## lithium antimonate (LiSbO3) (C2/m), element: Li, temperature: 800, vacancies: 2
PET-MAD, by classical dynamics results
remark: the mean slope of a curved Arrhenius plot
Arrhenius activation energy of lithium diffusivity with 2% of lithium sites unoccupied from MD simulations using a foundation potential: 0.48 eV